First-principles data

Q: What does PBE give for CuPt-ordered In0.5Ga0.5Sb (remark: doubtful)?
A: The C44 is 17.98 GPa, the VRH Poisson's ratio is 0.304, the longitudinal sound speed in the polycrystalline material is 3.440 km s⁻¹, the S-wave velocity of the polycrystalline material is 1.824 km s⁻¹ and the Debye temperature from elastic constants is 188.6 K.

Q: What does PET-OMat-S (machine-learned potential) give for CoNiCu (space group P3m1)?
A: The C44 is 62.95 GPa, the VRH Poisson's ratio is 0.313, the longitudinal sound speed in the polycrystalline material is 5.556 km s⁻¹, the S-wave velocity of the polycrystalline material is 2.897 km s⁻¹ and the Debye temperature from elastic constants is 432.2 K.

Q: What does PET-MAD-S 1.6+D3(BJ) (machine-learned potential) give for ordered Cd0.6Zn0.4S0.6Se0.4 (space group No. 160)?
A: The C44 is 16.54 GPa, the VRH Poisson's ratio is 0.356, the longitudinal sound speed in the polycrystalline material is 4.150 km s⁻¹, the S-wave velocity of the polycrystalline material is 1.964 km s⁻¹ and the Debye temperature from elastic constants is 228.5 K.

Q: What does r2SCAN+rVV10 give for PtOS (space group No. 156)?
A: The C44 is 38.02 GPa.

Task: estimate the PET-MAD-S 1.6 (machine-learned potential) result for RuPt4 (space group No. 139).
Answer: C44 67.33 GPa

Task: estimate the PET-MAD-S 1.6 (machine-learned potential) result for Au2CuSn3 (space group No. 164).
Answer: C44 23.56 GPa

Q: What does PET-OMat-S (machine-learned potential) give for HfZr2WO8 (space group No. 115)?
A: The C44 is 54.76 GPa, the frequency of the highest optical mode at Γ in the computed cell is 661.0 cm⁻¹, the ΔH_mix relative to Hf3WO8 (P-4m2) and Zr3WO8 (P-4m2) is 0.551 meV/atom, the VRH Poisson's ratio is 0.284, the longitudinal sound speed in the polycrystalline material is 6.112 km s⁻¹ and the S-wave velocity of the polycrystalline material is 3.359 km s⁻¹.

Task: estimate the MACE-MPA-0 (machine-learned potential) result for Fe2CoAl (space group No. 123) (remark: doubtful: it relaxed to a cell whose proportions differ from the given one's by over 8%).
Answer: C44 135.1 GPa